Simulation summary

| Crystal | Case | Method | Remark | Electrostatic potential step (vacuum above minus below) [mV] | Interlayer shear mode of rigid layers [cm-1] | Interlayer breathing mode of rigid layers [cm-1] |
|---|---|---|---|---|---|---|
| a bilayer of ZrSSe (Se-Zr-S from the bottom) on SnS2 in AbC AbC stacking | sites lettered from the bottom, anions in capitals, strained to a common lattice | rev-vdW-DF2 | not checked against measurements | 84.9 | 21.2 | 34.9 |